Calculated properties

- BeGeP2 (space group I-42d): DD-RSH-CAM with spin-orbit coupling calculated difference between the lowest direct and fundamental band gaps (E_dir − Eg) in DD-RSH-CAM 0.25 eV
- double perovskite Ca3WO6: DD-RSH-CAM with spin-orbit coupling calculated difference between the lowest direct and fundamental band gaps (E_dir − Eg) in DD-RSH-CAM 0.19 eV
- YAlCO (space group P63mc): DD-RSH-CAM with spin-orbit coupling calculated difference between the lowest direct and fundamental band gaps (E_dir − Eg) in DD-RSH-CAM 0.93 eV
- wurtzite AlN (space group P63mc): DD-RSH-CAM calculated difference between the lowest direct and fundamental band gaps (E_dir − Eg) in DD-RSH-CAM 0.00 eV
- ordered Mg0.25Hg0.25Zn0.5Se (space group I-4): DD-RSH-CAM with spin-orbit coupling calculated difference between the lowest direct and fundamental band gaps (E_dir − Eg) in DD-RSH-CAM 0.00 eV
- BaY2O4 (space group Pnma): DD-RSH-CAM with spin-orbit coupling calculated difference between the lowest direct and fundamental band gaps (E_dir − Eg) in DD-RSH-CAM 0.00 eV
- MgSi2O5 (space group Pbam): DD-RSH-CAM calculated difference between the lowest direct and fundamental band gaps (E_dir − Eg) in DD-RSH-CAM 0.00 eV
- ordered Ga0.25Al0.75P (space group P-43m): DD-RSH-CAM with spin-orbit coupling calculated difference between the lowest direct and fundamental band gaps (E_dir − Eg) in DD-RSH-CAM 0.00 eV
- Mg3Se2S (space group P-3m1): DD-RSH-CAM with spin-orbit coupling calculated difference between the lowest direct and fundamental band gaps (E_dir − Eg) in DD-RSH-CAM 0.86 eV
- K2GeSi6O15 (space group Cc): DD-RSH-CAM with spin-orbit coupling calculated difference between the lowest direct and fundamental band gaps (E_dir − Eg) in DD-RSH-CAM 0.13 eV
- CdZnTe2 (space group I-42d): DD-RSH-CAM with spin-orbit coupling calculated difference between the lowest direct and fundamental band gaps (E_dir − Eg) in DD-RSH-CAM 0.00 eV
- CaGa2Te4 (space group I422): DD-RSH-CAM with spin-orbit coupling calculated difference between the lowest direct and fundamental band gaps (E_dir − Eg) in DD-RSH-CAM 0.49 eV
- In2AlN3 (space group Cmc21): DD-RSH-CAM with spin-orbit coupling calculated difference between the lowest direct and fundamental band gaps (E_dir − Eg) in DD-RSH-CAM 0.00 eV
- Ti3GeO8 (space group Cmmm): DD-RSH-CAM with spin-orbit coupling calculated difference between the lowest direct and fundamental band gaps (E_dir − Eg) in DD-RSH-CAM 0.00 eV
- AgCuAl2Te4 (space group I-4): DD-RSH-CAM with spin-orbit coupling calculated difference between the lowest direct and fundamental band gaps (E_dir − Eg) in DD-RSH-CAM 0.00 eV
- Hg3BeS4 (space group I-42m): DD-RSH-CAM with spin-orbit coupling calculated difference between the lowest direct and fundamental band gaps (E_dir − Eg) in DD-RSH-CAM 0.00 eV
- CuBe2GaS4 (space group I-4): DD-RSH-CAM with spin-orbit coupling calculated difference between the lowest direct and fundamental band gaps (E_dir − Eg) in DD-RSH-CAM 0.00 eV
- Ga2Si4O11 (space group P-1): DD-RSH-CAM with spin-orbit coupling calculated difference between the lowest direct and fundamental band gaps (E_dir − Eg) in DD-RSH-CAM 0.00 eV
- ZnSc2O4 spinel: DD-RSH-CAM with spin-orbit coupling calculated difference between the lowest direct and fundamental band gaps (E_dir − Eg) in DD-RSH-CAM 0.00 eV
- Hf(CN2)2 (space group Pbcn): DD-RSH-CAM with spin-orbit coupling calculated difference between the lowest direct and fundamental band gaps (E_dir − Eg) in DD-RSH-CAM 0.04 eV
- Mg3BN3 (space group P63/mmc): DD-RSH-CAM calculated difference between the lowest direct and fundamental band gaps (E_dir − Eg) in DD-RSH-CAM 0.00 eV
- CdAlSbS (space group Cc): DD-RSH-CAM with spin-orbit coupling calculated difference between the lowest direct and fundamental band gaps (E_dir − Eg) in DD-RSH-CAM 0.14 eV
- Cu2GeSeS2 (space group Cc): DD-RSH-CAM with spin-orbit coupling calculated difference between the lowest direct and fundamental band gaps (E_dir − Eg) in DD-RSH-CAM 0.00 eV
- PbTi3O7 (space group P21/m): DD-RSH-CAM with spin-orbit coupling calculated difference between the lowest direct and fundamental band gaps (E_dir − Eg) in DD-RSH-CAM 0.36 eV